First-principles data

At the DFT-HSE06 level, Ga$_2$AlB$_3$N$_2$As$_4$ [Cm] shows an E$_{mix}$ (ref. GaB$_2$NAs$_2$ and GaAl$_2$NAs$_2$, both P3m1) of 106.8 meV atom⁻¹.
At the DFT-r2SCAN level, La$_2$CrMoO$_8$ [C2] (+3% uniaxial strain along [001]) shows a largest atomic spin magnetic moment of 1.611 μ_B.
At the PBEsol0+SOC level, Ba4SbI2Cl3 [Cm] (remark: doubtful: the cell and its end members may not have kept one structure) shows an E$_{mix}$ (ref. Ba$_4$SbI$_5$ and Ba$_4$SbCl$_5$, both C2/m) of 21.75 meV atom⁻¹.
At the DFT-PBEsol level, RbYIn$_2$Br$_6$ [R3] (on the lattice of RbYIn2Cl6) shows a lowest Γ-point phonon frequency excluding acoustic modes (imaginary reported as negative) of 33.48 cm-1, a mean electronic dielectric constant ε$_∞$ of 4.493 and a directionally averaged long-wavelength refractive index of 2.120.
According to DFT-r2SCAN, Nb$_3$Pd$_2$ [I4/mmm] (-1.5% biaxial strain in the (001) plane) has a (001) out-of-plane strain of 1.114 %.
At the r2SCAN+rVV10 level, CoNiCuAl$_3$ [P3m1] shows a density of states N(E) averaged over approximately E$_F$ ± 0.2 eV of 0.392 states/eV per atom, a polarization-averaged intraband plasma energy of 4.911 eV, an ω$_p$ (basal plane) of 5.077 eV, a c-axis unscreened plasma energy of 4.563 eV, a (ρλ)_avg over directions of 12.53 10⁻¹⁶ Ω m² and an in-plane ρλ product of 11.64 10⁻¹⁶ Ω m².
According to DFT (LDA), HfZrTiTe$_6$ [P312] has a density of states N(E) averaged over approximately E$_F$ ± 0.2 eV of 0.413 states/eV per atom.
At the PBEsol0 level, Na$_2$GaI$_3$ [Immm] shows a calculated minimum direct band gap of 3.909 eV.